formula  symmetry  system  method  remark  result
LiCaP  Pnma  -  r2SCAN  -  ΔE(VB1–VB2) 0.02 eV
Rb2BaThO4  P2/m  -  r2SCAN shifted to the HSE06 gap  -  n(0) 1.82; electronic contribution to the dielectric constant 3.33; 589 nm refractive index 1.86; static electronic birefringence 0.081; birefringence at 589 nm 0.090; reciprocal dispersive power 36
CrNi3Pd  P-1  -  r2SCAN  -  heat of formation 0.1 eV/atom
BaPd3Si  Imma  -  r2SCAN  -  R(450 nm) 53 %; R(550 nm) 52 %; R(633 nm) 50 %; R(650 nm) 50 %
KTlCr2O8  P-3  -  r2SCAN  -  effective mass of electrons 2.40 m0
FeNi3Pd4  C2/m  -  r2SCAN  -  bare plasma frequency ω_pl 5.60 eV; root-mean-square Fermi velocity 4.15 ×10⁵ m/s; ρ·λ 9.70 ×10⁻¹⁶ Ω m²; ω_p,min 5.50 eV; maximum plasma energy ħω_p 5.73 eV; electrical resistivity times electron mean free path (ρ·λ) for transport along the best axis 9.26 ×10⁻¹⁶ Ω m²
CsRu(PO4)2  P-3  -  r2SCAN  -  calculated energy gap 0.9 eV
Pb2VO2F5  P-1  -  r2SCAN  -  main component V_zz of the EFG tensor at V -6.11 ×10²¹ V/m²; asymmetry parameter of the electric field gradient at V 0.46; magnitude of the V quadrupole coupling constant 7.68 MHz; position of the highest-frequency peak in the vanadium NQR spectrum 1.61 MHz
C16H12Cl2CuN2O6  P-1  -  r2SCAN+rVV10  -  first-neighbor distance r(H–O) 0.98 Å; first-neighbor distance r(H–C) 1.08 Å; first-neighbor distance r(C–O) 1.30 Å; first-neighbor distance r(N–C) 1.30 Å; d_NN(C–C) 1.37 Å; first-neighbor distance r(O–Cl) 1.44 Å
Pd6Pt2Ge  P-1  -  r2SCAN  -  4p orbital population per Ge atom (occupied states) 2.6; normalized first moment of the occupied Ge 4p projected density of states about E_F -4.57 eV
Rb3LiCr2Br9  P-3m1  -  r2SCAN+U+rVV10  -  m(Cr) 3.27 Bohr magnetons
Pd4InAl3  R3  -  r2SCAN  -  rigidity modulus 57.5 GPa; modulus of elasticity 153 GPa; ν 0.33; ρ 8.42 g cm⁻³; B 153 GPa; universal elastic anisotropy (A_U) 0.04
HfTiRhIr  F-43m  -  r2SCAN  -  V/N 16 Å^3/atom
CeCuOS  P4/nmm  -  r2SCAN  -  first-neighbor distance r(Ce–O) 2.33 Å; first-neighbor distance r(Cu–S) 2.40 Å
IrPt3Ge4  Pm  -  r2SCAN  -  ε_2 at 3 eV excluding the intraband (Drude) term 18; ε_2 at 5 eV excluding the intraband (Drude) term 12
LiCe5Te8  C2  -  r2SCAN+rVV10  -  main component V_zz of the EFG tensor at Li 0.056 ×10²¹ V/m²; asymmetry parameter of the electric field gradient at Li 0.62; magnitude of the Li quadrupole coupling constant 0.054 MHz; position of the highest-frequency peak in the lithium NQR spectrum 0.029 MHz
Sr2La4Sb3N2  I4/mmm  -  r2SCAN+rVV10  -  average Bader charge of Sr 1.43 e; average Bader charge of La 1.56 e; average Bader charge of Sb -1.85 e; average Bader charge of N -1.79 e
Y3Mg2Zr2  Cmmm  -  r2SCAN  -  worst-axis ρ_0λ 30.7 ×10⁻¹⁶ Ω m²
SrYPuO6  P-31c  -  r2SCAN shifted to the HSE06 gap  -  n(0) 2.06; electronic contribution to the dielectric constant 4.25; 589 nm refractive index 2.15; static electronic birefringence 0.162; birefringence at 589 nm 0.184; reciprocal dispersive power 14
TiTaPdCu  P4mm  -  r2SCAN  -  average Bader charge of Ti 1.30 e; average Bader charge of Ta 0.16 e; average Bader charge of Pd -1.00 e; average Bader charge of Cu -0.46 e
Ag2Au9Sb  P4/mmm  -  r2SCAN  -  average Bader charge of Ag 0.31 e; average Bader charge of Au -0.13 e; average Bader charge of Sb 0.59 e
double perovskite Sr2ErRuO6  -  -  r2SCAN  -  m_h* (∥ b) 2.1 m0; a-axis hole effective mass 2.4 m0
Ba3Rh4Ge16  I4/mmm  -  r2SCAN  metallic, and in good metals electrons carry most of the heat  Pugh's ductility index (B/G) 3.43; speed of longitudinal sound waves 4.16 km s⁻¹; shear sound velocity 1.91 km s⁻¹; mean sound speed 2.15 km s⁻¹; Debye temperature 233 K; theoretical minimum κ_L 0.59 W/(m·K)
VAl13  C2/m  -  r2SCAN  -  main component V_zz of the EFG tensor at V 0.90 ×10²¹ V/m²; asymmetry parameter of the electric field gradient at V 0.89; magnitude of the V quadrupole coupling constant 1.13 MHz; position of the highest-frequency peak in the vanadium NQR spectrum 0.222 MHz
Sc4AuAsSe2  P2/m  -  r2SCAN  -  ε_2 at 0.5 eV excluding the intraband (Drude) term 51; ε_2 at 0.75 eV excluding the intraband (Drude) term 33; ε_2 at 1 eV excluding the intraband (Drude) term 15; ε_2 at 1.25 eV excluding the intraband (Drude) term 11; ε_2 at 1.5 eV excluding the intraband (Drude) term 9.4; ε_2 at 2 eV excluding the intraband (Drude) term 11
Li4BeF6  Cc  -  r2SCAN shifted to the HSE06 gap  -  direct optical absorption onset E_onset at 1 μm⁻¹ 10.31 eV; calculated absorption onset energy minus bandgap 0.02 eV; direct optical absorption onset E_onset at 10 μm⁻¹ 10.64 eV; α_dir(589 nm) 0.00 per μm; photovoltaic efficiency limit of a 0.5 μm film from direct optical transitions 0.0 %
Sc2RuAg  Fm-3m  99Ru Mössbauer effect  r2SCAN  -  Ru IS vs. Ru metal 0.06 mm/s; eQV_zz(Ru) 0.00 mm/s
LuPbH  P-6m2  -  r2SCAN  -  first-neighbor distance r(Lu–H) 2.06 Å; first-neighbor distance r(Lu–Pb) 3.27 Å
K3Na3HgF8  R-3m  -  HSE06  -  calculated energy gap 5.1 eV
Rb3Na3CdBr8  R-3m  -  HSE06  -  calculated energy gap 4.5 eV
RbKOsCl6  P312  -  r2SCAN+rVV10  -  mean Rb Bader volume 29.1 Å³; mean K Bader volume 21.3 Å³; mean Os Bader volume 13.8 Å³; mean Cl Bader volume 32.9 Å³
Na6CuF8  I4/mmm  -  r2SCAN+U  -  saturation magnetization 0.061 T